First-principles data

Task: estimate the LDA result for Y<sub>2</sub>MnFe<sub>3</sub>Al<sub>4</sub>C<sub>2</sub> in Fmmm (remark: doubtful: it includes the strain energy of another functional's geometry).
Answer: energy of mixing from YMn2Al2C and YFe2Al2C in the P4/mmm structure -0.915 meV/atom